DFT results

Sc2Mn4SiGeC2 [Amm2], +6.75% shear strain between [100] and [001] by DFT-PBEsol -> mean density of states in a window of roughly ±0.2 eV centred on E<sub>F</sub> 0.644 states/eV per atom, degree of spin polarisation around E<sub>F</sub> 1.41 %, highest spin moment of any atom 1.128 Bohr magnetons, E<sub>strained</sub> − E<sub>unstrained</sub> 13.26 meV atom⁻¹, shear stress 4.972 GPa
MnNiZr<sub>8</sub> [C2/m], +0.75% uniaxial strain along [010] by DFT-PBEsol -> mean density of states in a window of roughly ±0.2 eV centred on E<sub>F</sub> 1.230 states/eV per atom, E<sub>strained</sub> − E<sub>unstrained</sub> 0.453 meV atom⁻¹, uniaxial stress σ (positive in tension) 0.968 GPa
Nb<sub>9</sub>V [P4/mmm] by DFT (r2SCAN) -> mean density of states in a window of roughly ±0.2 eV centred on E<sub>F</sub> 1.548 states/eV per atom
AgSnY [P6<sub>3</sub>mc], +3.6% biaxial strain in the (0001) plane by BLYP -> mean density of states in a window of roughly ±0.2 eV centred on E<sub>F</sub> 0.180 states/eV per atom
Au<sub>4</sub>Zn<sub>5</sub> [I4/mmm] by DFT (r2SCAN) -> mean density of states in a window of roughly ±0.2 eV centred on E<sub>F</sub> 0.214 states/eV per atom
SSiU [P4/nmm], +2.4% biaxial strain in the (001) plane, other dimensions held by TM -> mean density of states in a window of roughly ±0.2 eV centred on E<sub>F</sub> 1.269 states/eV per atom, degree of spin polarisation around E<sub>F</sub> 71.35 %, highest spin moment of any atom 1.800 Bohr magnetons, E<sub>strained</sub> − E<sub>unstrained</sub> 20.32 meV atom⁻¹, mean in-plane stress σ<sub>∥</sub> (positive = tensile) 6.903 GPa
C<sub>2</sub>Ge<sub>3</sub>Zn [P3m1] by DFT (r2SCAN) (remark: doubtful) -> mean density of states in a window of roughly ±0.2 eV centred on E<sub>F</sub> 0.339 states/eV per atom
Pd<sub>5</sub>Rh [Cmmm] by DFT-PBEsol -> mean density of states in a window of roughly ±0.2 eV centred on E<sub>F</sub> 2.028 states/eV per atom, Hill shear modulus 66.75 GPa, E<sub>Hill</sub> 181.7 GPa, Voigt-Reuss-Hill Poisson ratio ν<sub>VRH</sub> 0.361, longitudinal wave speed c<sub>L</sub> in a polycrystal 5.008 km s⁻¹, polycrystalline shear wave velocity 2.336 km s⁻¹
Ni5CdP [P4/mmm] by r²SCAN+rVV10 -> mean density of states in a window of roughly ±0.2 eV centred on E<sub>F</sub> 0.840 states/eV per atom
Au<sub>2</sub>LaLi<sub>2</sub> [I4/mmm], +0.8% biaxial strain in the (001) plane by PBEsol+D3(BJ) -> mean density of states in a window of roughly ±0.2 eV centred on E<sub>F</sub> 0.453 states/eV per atom, E<sub>strained</sub> − E<sub>unstrained</sub> 0.662 meV atom⁻¹, mean in-plane stress σ<sub>∥</sub> (positive = tensile) 0.771 GPa
Co<sub>2</sub>CuPt [P4mm], on the lattice of Co2NiCu by DFT-PBEsol -> mean density of states in a window of roughly ±0.2 eV centred on E<sub>F</sub> 0.923 states/eV per atom, average band velocity magnitude at E<sub>F</sub> 3.429 10⁵ m/s, degree of spin polarisation around E<sub>F</sub> -45.33 %, highest spin moment of any atom 1.485 Bohr magnetons, orbital part of the moment on the most strongly magnetic element 0.048 Bohr magnetons
Nb<sub>2</sub>Ta<sub>6</sub>Ti [P-3m1] by hybrid DFT (HSE06) -> mean density of states in a window of roughly ±0.2 eV centred on E<sub>F</sub> 1.012 states/eV per atom
CGe<sub>3</sub>Pb<sub>2</sub>Si<sub>2</sub> [Cmm2] by DFT (LDA) -> mean density of states in a window of roughly ±0.2 eV centred on E<sub>F</sub> 0.380 states/eV per atom
La4In2O [I4/mmm] by mBEEF -> mean density of states in a window of roughly ±0.2 eV centred on E<sub>F</sub> 0.599 states/eV per atom
Hf<sub>2</sub>MnRh [P4/mmm] by r²SCAN-L -> mean density of states in a window of roughly ±0.2 eV centred on E<sub>F</sub> 0.287 states/eV per atom
As<sub>2</sub>Se<sub>2</sub>SnTe<sub>2</sub> [I-4m2] by MN15-L (remark: doubtful) -> mean density of states in a window of roughly ±0.2 eV centred on E<sub>F</sub> 0.298 states/eV per atom